Simulation summary

Compound; Symmetry; System; Theory; Remark; Result; expt.
MnZn2O3; P-3m1, trigonal; -; PET-OMat-S (machine-learned potential); without LO-TO splitting; highest zone-center phonon 485 cm-1; -
In4N2AsSb; P-4m2, tetragonal; under uniaxial strain of +1.5% in the [100] direction, other dimensions fixed; optB88-vdW; -; density of states within about 0.2 eV of the Fermi level 0.254 states/eV per atom; -
GaIrCa2O6; C2/m, monoclinic; -; DFT-PBEsol; -; formation energy -2.02 eV/atom; -
AlAuGeSe4; I-4, tetragonal; -; MACE-MPA-0 (machine-learned potential); -; formation energy -0.41 eV/atom; -
Pt2Ta2HfS10; C2/m, monoclinic; at 1.5 GPa; rev-vdW-DF2; -; volume 19.2 Å³/atom; -
uranium dibismuthide; P4/nmm, tetragonal; -; hybrid DFT (HSE06); not the ground state; "density of states within about 0.2 eV of the Fermi level 0.292 states/eV per atom; spin polarisation near the Fermi level 14.05 %; largest spin moment on one atom 2.099 μB"; ordered moment 2.1 μB (Cu2Sb type, for U, neutron diffraction)
LuSeH; P-6m2, hexagonal; -; DFT (r2SCAN); -; volume 15.5 Å³/atom; -
Te2O2SeS; Pm, monoclinic; -; rev-vdW-DF2; doubtful: it relaxed to a cell whose proportions differ from the given one's by over 8%; extinction coefficient at 193 nm 1.466; -